- a free film of layered hexagonal (P63/mmc) AlN, bare, from bulk and surface energies alone: LDA on r²SCAN+rVV10 geometries (remark: the same calculation in r2SCAN+rVV10 missed its lab check) thickness below which it is more stable than the wurtzite (P63mc) phase (at that phase's density) 2.0 nm